First-principles data

LaCo2Ge2 [I4/mmm] / PBEsol / ρab (phonon-limited, 300 K): 30.11 uOhm cm / phonon-limited resistivity along the c axis at 300 K: 12.38 uOhm cm / electron-phonon coupling parameter: 0.241 / electron MFP at 300 K: 7.258 nm
Nb2Cu3Ag [P-6m2] / RPA@r²SCAN / mixing energy relative to NbCu2 and NbAg2 in the P6/mmm structure: 29.31 meV atom⁻¹
Li3VSe4 [P-43m] / r2SCAN / formation energy from the elements: -1.1 eV atom⁻¹
TaTiSi [I4/mmm] / PBEsol (remark: without LO-TO splitting) / highest optical phonon frequency at Γ: 413 1/cm